DFT results

PbCd5Se6 in R3, Sb substituting for Se (site 2 of 4), 1 in 24; r2SCAN; theoretical widest band gap in the vicinity of the Fermi level 1.110 eV; theoretical energy separation between the highest filled and lowest empty states 0.000 eV